Computed values

r2SCAN+rVV10 gives C5H6N2O5 [#2] a me* at 13° from b of 3.4 m0, an electron effective mass m* along a direction tilted 20° from the reciprocal axis a* of 5.0 m0 and a me* at 2° from the ab-plane normal of 38 m0.